cubic Ga3Li (Pm-3m, cubic) by DFT-LDA -> lowest optical phonon at the zone centre (negative if imaginary) 98.00 cm⁻¹
wurtzite AlSb (P63mc) by GGA-PBEsol -> lowest optical phonon at the zone centre (negative if imaginary) 44.46 cm⁻¹